* MgPd3H [Pm-3m]: DFT-r2SCAN imaginary part of the interband dielectric function at 3 eV 12, imaginary part of the interband dielectric function at 5 eV 3.4
* NbRhIrCu [F-43m]: DFT-r2SCAN imaginary part of the interband dielectric function at 3 eV 25, imaginary part of the interband dielectric function at 5 eV 10
* CsGaSnTe3 [Cmcm]: r2SCAN+rVV10 imaginary part of the interband dielectric function at 0.5 eV 8.0, imaginary part of the interband dielectric function at 0.75 eV 4.2, imaginary part of the interband dielectric function at 1 eV 3.6, imaginary part of the interband dielectric function at 1.25 eV 2.0, imaginary part of the interband dielectric function at 1.5 eV 1.5, imaginary part of the interband dielectric function at 2 eV 5.9
* Ba2RhAuN [P4/mmm]: r2SCAN+rVV10 imaginary part of the interband dielectric function at 3 eV 6.1, imaginary part of the interband dielectric function at 5 eV 5.8
* Rh2Al5 [P63/mmc]: DFT-r2SCAN imaginary part of the interband dielectric function at 0.5 eV 19, imaginary part of the interband dielectric function at 0.75 eV 39, imaginary part of the interband dielectric function at 1 eV 51, imaginary part of the interband dielectric function at 1.25 eV 34, imaginary part of the interband dielectric function at 1.5 eV 19, imaginary part of the interband dielectric function at 2 eV 22
* Cu2Ge [Pnma]: DFT-r2SCAN imaginary part of the interband dielectric function at 3 eV 11, imaginary part of the interband dielectric function at 5 eV 8.4
* Ir2AgSn4 [R-3m]: DFT-r2SCAN imaginary part of the interband dielectric function at 0.5 eV 60, imaginary part of the interband dielectric function at 0.75 eV 36, imaginary part of the interband dielectric function at 1 eV 23, imaginary part of the interband dielectric function at 1.25 eV 22, imaginary part of the interband dielectric function at 1.5 eV 19, imaginary part of the interband dielectric function at 2 eV 12
* Y2RhIr3Si4 [P-4m2]: DFT-r2SCAN imaginary part of the interband dielectric function at 3 eV 11, imaginary part of the interband dielectric function at 5 eV 9.1
* Sr2CuAu4Sn3 [P-4m2]: DFT-r2SCAN imaginary part of the interband dielectric function at 3 eV 7.3, imaginary part of the interband dielectric function at 5 eV 5.9
* MgZn [Pm-3m]: DFT-r2SCAN imaginary part of the interband dielectric function at 3 eV 7.0, imaginary part of the interband dielectric function at 5 eV 1.3
* Ta5B2P [I4/mcm]: DFT-r2SCAN imaginary part of the interband dielectric function at 0.5 eV 59, imaginary part of the interband dielectric function at 0.75 eV 51, imaginary part of the interband dielectric function at 1 eV 40, imaginary part of the interband dielectric function at 1.25 eV 33, imaginary part of the interband dielectric function at 1.5 eV 28, imaginary part of the interband dielectric function at 2 eV 22
* MoGa3 [C2/m]: DFT-r2SCAN imaginary part of the interband dielectric function at 0.5 eV 10, imaginary part of the interband dielectric function at 0.75 eV 10, imaginary part of the interband dielectric function at 1 eV 13, imaginary part of the interband dielectric function at 1.25 eV 16, imaginary part of the interband dielectric function at 1.5 eV 17, imaginary part of the interband dielectric function at 2 eV 21
* La2Rh5Zn2Sn [P4/mbm]: DFT-r2SCAN imaginary part of the interband dielectric function at 0.5 eV 49, imaginary part of the interband dielectric function at 0.75 eV 27, imaginary part of the interband dielectric function at 1 eV 22, imaginary part of the interband dielectric function at 1.25 eV 26, imaginary part of the interband dielectric function at 1.5 eV 22, imaginary part of the interband dielectric function at 2 eV 19
* Y4PtGa12 [Im-3m]: DFT-r2SCAN imaginary part of the interband dielectric function at 0.5 eV 115, imaginary part of the interband dielectric function at 0.75 eV 75, imaginary part of the interband dielectric function at 1 eV 46, imaginary part of the interband dielectric function at 1.25 eV 45, imaginary part of the interband dielectric function at 1.5 eV 37, imaginary part of the interband dielectric function at 2 eV 26
* Ca2YAu [P4mm]: DFT-r2SCAN imaginary part of the interband dielectric function at 0.5 eV 74, imaginary part of the interband dielectric function at 0.75 eV 48, imaginary part of the interband dielectric function at 1 eV 27, imaginary part of the interband dielectric function at 1.25 eV 20, imaginary part of the interband dielectric function at 1.5 eV 18, imaginary part of the interband dielectric function at 2 eV 7.4
* HoNiP [P63/mmc]: DFT-r2SCAN imaginary part of the interband dielectric function at 3 eV 5.9, imaginary part of the interband dielectric function at 5 eV 8.8
* La2ZnAl7 [P-4m2]: DFT-r2SCAN imaginary part of the interband dielectric function at 0.5 eV 49, imaginary part of the interband dielectric function at 0.75 eV 47, imaginary part of the interband dielectric function at 1 eV 42, imaginary part of the interband dielectric function at 1.25 eV 35, imaginary part of the interband dielectric function at 1.5 eV 29, imaginary part of the interband dielectric function at 2 eV 29
* Ca3LaIr8 [P3m1]: DFT-r2SCAN imaginary part of the interband dielectric function at 3 eV 14, imaginary part of the interband dielectric function at 5 eV 7.0
* Mg3IrPd2 [Cmmm]: DFT-r2SCAN imaginary part of the interband dielectric function at 3 eV 8.7, imaginary part of the interband dielectric function at 5 eV 4.9
* TiCoIn [Cmcm]: DFT-r2SCAN imaginary part of the interband dielectric function at 3 eV 22, imaginary part of the interband dielectric function at 5 eV 8.2
* Y4Au3Si [Pmm2]: DFT-r2SCAN imaginary part of the interband dielectric function at 0.5 eV 71, imaginary part of the interband dielectric function at 0.75 eV 36, imaginary part of the interband dielectric function at 1 eV 25, imaginary part of the interband dielectric function at 1.25 eV 25, imaginary part of the interband dielectric function at 1.5 eV 24, imaginary part of the interband dielectric function at 2 eV 13
* BaPd3As2 [C2/m]: DFT-r2SCAN imaginary part of the interband dielectric function at 3 eV 7.9, imaginary part of the interband dielectric function at 5 eV 6.5
* DyPd2Si2 [I4/mmm]: DFT-r2SCAN imaginary part of the interband dielectric function at 0.5 eV 35, imaginary part of the interband dielectric function at 0.75 eV 36, imaginary part of the interband dielectric function at 1 eV 30, imaginary part of the interband dielectric function at 1.25 eV 20, imaginary part of the interband dielectric function at 1.5 eV 14, imaginary part of the interband dielectric function at 2 eV 11
* TaCrCo [Imma]: DFT-r2SCAN imaginary part of the interband dielectric function at 3 eV 22, imaginary part of the interband dielectric function at 5 eV 11
* CaAl6 [P4/nbm]: DFT-r2SCAN imaginary part of the interband dielectric function at 3 eV 17, imaginary part of the interband dielectric function at 5 eV 3.0
* Zr3NiN [Cmcm]: DFT-r2SCAN imaginary part of the interband dielectric function at 3 eV 12, imaginary part of the interband dielectric function at 5 eV 9.3
* YCu2Zn3 [P6/mmm]: DFT-r2SCAN imaginary part of the interband dielectric function at 0.5 eV 123, imaginary part of the interband dielectric function at 0.75 eV 47, imaginary part of the interband dielectric function at 1 eV 22, imaginary part of the interband dielectric function at 1.25 eV 18, imaginary part of the interband dielectric function at 1.5 eV 13, imaginary part of the interband dielectric function at 2 eV 7.3
* ZrAlB4 [P6/mmm]: DFT-r2SCAN imaginary part of the interband dielectric function at 0.5 eV 11, imaginary part of the interband dielectric function at 0.75 eV 10, imaginary part of the interband dielectric function at 1 eV 12, imaginary part of the interband dielectric function at 1.25 eV 16, imaginary part of the interband dielectric function at 1.5 eV 20, imaginary part of the interband dielectric function at 2 eV 12
* Mg3HfPd4 [I4/mmm]: DFT-r2SCAN imaginary part of the interband dielectric function at 3 eV 10, imaginary part of the interband dielectric function at 5 eV 5.3
* Y8Ge3PTe4 [R-3m]: r2SCAN+rVV10 imaginary part of the interband dielectric function at 0.5 eV 0.72, imaginary part of the interband dielectric function at 0.75 eV 0.96, imaginary part of the interband dielectric function at 1 eV 2.9, imaginary part of the interband dielectric function at 1.25 eV 7.6, imaginary part of the interband dielectric function at 1.5 eV 12, imaginary part of the interband dielectric function at 2 eV 11
* Sc2NbNi9 [P4/mmm]: DFT-r2SCAN imaginary part of the interband dielectric function at 0.5 eV 6.7, imaginary part of the interband dielectric function at 0.75 eV 11, imaginary part of the interband dielectric function at 1 eV 28, imaginary part of the interband dielectric function at 1.25 eV 37, imaginary part of the interband dielectric function at 1.5 eV 46, imaginary part of the interband dielectric function at 2 eV 40
* Mg4NiRh [I422]: DFT-r2SCAN imaginary part of the interband dielectric function at 0.5 eV 35, imaginary part of the interband dielectric function at 0.75 eV 20, imaginary part of the interband dielectric function at 1 eV 22, imaginary part of the interband dielectric function at 1.25 eV 16, imaginary part of the interband dielectric function at 1.5 eV 15, imaginary part of the interband dielectric function at 2 eV 12